Calculated properties

Zr3TiSb2As2 [P-6m2], P3m1 order with 15% unlike pairs | PET-MAD-S 1.6 (machine-learned potential) | atomic volume 21.6 Å³/atom
HfTaGe [#129] | DFT (PBEsol) | DOS within ~0.2 eV of E_F 0.355 states/eV per atom
Y3AlTe6 [#148] | evGW@r2SCAN | calculated bandgap 1.46 eV
Mg2MoInO6 [#146], under biaxial strain of -1% in the (0001) plane | PBEsol+U | net magnetization 0.10 Bohr magnetons per atom
Ga3AlP2As2 [#42], under biaxial strain of +1% in the (100) plane | DFT (PBEsol) | atomic volume 21.7 Å³/atom
Fe3Ir [#123], under biaxial strain of +3.6% in the (001) plane | TM | DOS within ~0.2 eV of E_F 0.625 states/eV per atom | average Fermi velocity 3.469 10⁵ m/s | spin polarization near E_F -15.43 % | maximum local spin moment 2.785 μB | strain energy 28.17 meV atom⁻¹ | average of the two in-plane principal stresses (tension taken as positive) 10.22 GPa
Cr6FePt5 [#71] | SCAN+rVV10 (remark: doubtful) | net magnetization 0.58 Bohr magnetons per atom
Na3Mn2BiO6 [#5], under biaxial strain of +0.75% in the (001) plane | DFT (PBEsol) | atomic volume 12.3 Å³/atom
KInP2S7 [#5], at 1 gigapascals | r2SCAN meta-GGA | longest K–X distance (X = first-shell neighbor) 3.528 Å | volume change -5.026 %
SiSe2 [P6322] | r2SCAN meta-GGA | calculated minimum vertical band gap 0.898 eV
ZnOsPd6 [P4/mmm] | optPBE-vdW | calculated bandgap 0.00 eV
SnGeSi4N8 [Pm] | WC | m_e* 0.45 mₑ
C6H17AsN2O5 [#2] | HSE06+D3 | m_e* 0.81 mₑ
CuWS4 [#13] | WC (remark: doubtful: it relaxed to a cell whose proportions differ from the given one's by over 8%) | DOS within ~0.4 eV of E_F 0.501 states/eV per atom
CuGaCl4 [#82] | WC | m_e* 0.57 mₑ
Hg2TeS [#123] | r2SCAN meta-GGA | lowest zone-center optical phonon frequency (negative if imaginary) -31.26 cm⁻¹